Calculated properties

crystal & space group & functional & surface energy σ [J/m2] \\
\hline
(01-15) Mg$_{2}$Ni$_{3}$Pt surface & #166 & DFT-r2SCAN & 1.70 \\
(110) TaTc$_{24}$Sn$_{4}$ surface & #217 & DFT-r2SCAN & 2.46 \\
(001) Zn$_{3}$H$_{2}$O$_{2}$ surface & #115 & DFT-r2SCAN & 0.06 \\
(213) ZnRuN$_{2}$ surface & #122 & DFT-r2SCAN & 1.19 \\